## Y6Sb3AsS2 in C2/m
r2SCAN+rVV10 results
states at Fermi level with spin-orbit coupling: 0.29 per eV per atom

## La2RhIrSn4 in Amm2
r2SCAN meta-GGA results
states at Fermi level with spin-orbit coupling: 0.44 per eV per atom

## Am2O2Se in P-3m1
r2SCAN meta-GGA results
states at Fermi level with spin-orbit coupling: 1.09 per eV per atom

## Sr2PdPtIn4 in Amm2
r2SCAN meta-GGA results
states at Fermi level with spin-orbit coupling: 0.41 per eV per atom

## WCo2 in P6_3/mmc
r2SCAN meta-GGA results
states at Fermi level with spin-orbit coupling: 0.88 per eV per atom
cohesive energy with spin-orbit coupling: 5.53 eV/atom

## AuInGa4 in C2/m
r2SCAN meta-GGA results
states at Fermi level with spin-orbit coupling: 0.38 per eV per atom

## TiNb2Sn in P4/mmm
r2SCAN meta-GGA results
states at Fermi level with spin-orbit coupling: 0.68 per eV per atom

## AcB12H12 in P31c
r2SCAN meta-GGA results
states at Fermi level with spin-orbit coupling: 0.19 per eV per atom

## Tl4AgPu3S8 in R-3m
r2SCAN+rVV10 results
states at Fermi level with spin-orbit coupling: 0.71 per eV per atom

## YNiPtGa in P6_3mc
r2SCAN meta-GGA results
states at Fermi level with spin-orbit coupling: 0.57 per eV per atom

## Sr3Pd6Sn2 in Im-3m
r2SCAN meta-GGA results
states at Fermi level with spin-orbit coupling: 0.60 per eV per atom

## ScNi8Au3 in R3m
r2SCAN meta-GGA results
states at Fermi level with spin-orbit coupling: 0.68 per eV per atom

## Au4InSb in P2/c
r2SCAN meta-GGA results
states at Fermi level with spin-orbit coupling: 0.34 per eV per atom

## Na2Hf2ZrS6 in C2/m
r2SCAN meta-GGA results
states at Fermi level with spin-orbit coupling: 0.34 per eV per atom
cohesive energy with spin-orbit coupling: 5.16 eV/atom

## Zr6CrSb2 in P-62m
r2SCAN meta-GGA results
states at Fermi level with spin-orbit coupling: 0.73 per eV per atom

## La4SnBiSe2 in P2/m
r2SCAN+rVV10 results
states at Fermi level with spin-orbit coupling: 0.33 per eV per atom

## CoIr in Pnma
r2SCAN meta-GGA results
states at Fermi level with spin-orbit coupling: 1.07 per eV per atom
cohesive energy with spin-orbit coupling: 5.47 eV/atom

## BaAu2Al4 in Pnma
r2SCAN meta-GGA results
states at Fermi level with spin-orbit coupling: 0.30 per eV per atom

## RbAgPo in P6_3/mmc
r2SCAN+rVV10 results
states at Fermi level with spin-orbit coupling: 0.001 per eV per atom

## Ta5Nb4Au in P4/mmm
r2SCAN meta-GGA results
states at Fermi level with spin-orbit coupling: 1.00 per eV per atom

## CoPt9Al2 in P4/mmm
r2SCAN meta-GGA results
states at Fermi level with spin-orbit coupling: 0.69 per eV per atom
cohesive energy with spin-orbit coupling: 5.34 eV/atom

## CaAgAu3 in Cmcm
r2SCAN meta-GGA results
states at Fermi level with spin-orbit coupling: 0.27 per eV per atom

## NbPt14Zn in P4/mmm
r2SCAN meta-GGA results
states at Fermi level with spin-orbit coupling: 0.99 per eV per atom
cohesive energy with spin-orbit coupling: 5.27 eV/atom

## Sr2CaAu6 in P6/mmm
r2SCAN meta-GGA results
states at Fermi level with spin-orbit coupling: 0.33 per eV per atom

## Ba2Au4Zn3Ga in P-4m2
r2SCAN meta-GGA results
states at Fermi level with spin-orbit coupling: 0.42 per eV per atom

## Na2Pd2US4 in C2/m
r2SCAN meta-GGA results
states at Fermi level with spin-orbit coupling: 0.13 per eV per atom

## MgHfZn17 in R3m
r2SCAN meta-GGA results
states at Fermi level with spin-orbit coupling: 0.21 per eV per atom
cohesive energy with spin-orbit coupling: 1.80 eV/atom

## Ta3MoCr8 in P3m1
r2SCAN meta-GGA results
states at Fermi level with spin-orbit coupling: 1.00 per eV per atom

## Ba2Pd4Sn3Sb in P-4m2
r2SCAN meta-GGA results
states at Fermi level with spin-orbit coupling: 0.53 per eV per atom

## LiPd2Pb in Fm-3m
r2SCAN meta-GGA results
states at Fermi level with spin-orbit coupling: 0.41 per eV per atom

## Ce2GdPt3Pb3 in Amm2
r2SCAN meta-GGA results
states at Fermi level with spin-orbit coupling: 0.48 per eV per atom

## BaInSn in Imm2
r2SCAN meta-GGA results
states at Fermi level with spin-orbit coupling: 0.12 per eV per atom